Calculated properties

Crystal & Space group & Case & Theory & Remark & Result \\
\hline
Mo & Im-3m & randomly placed Pt atoms on Mo sites, 12.0 per 100 lattice sites, atoms at rest, averaged over directions & LDA + Kubo-Greenwood on PBEsol geometries & - & residual resistivity ρ0 54.3 μΩ cm; residual electrical resistivity normalized by defect concentration 4.5 μΩ cm per % of sites \\
Ir(111) surface with a 1/4 ML (2×2) oxygen overlayer in fcc hollow sites & - & O atom (bonded to C; one of 2 alike) of intact adsorbed CoCp(CO)2, surface coverage 0.98 nm⁻² & r2SCAN+rVV10 & at best metastable, as a reacted form is lower; a bond of the surface opens & length of the O–C bond 1.18 angstrom; vertical position with respect to the top non-H surface atom prior to adsorption 1.6 angstrom \\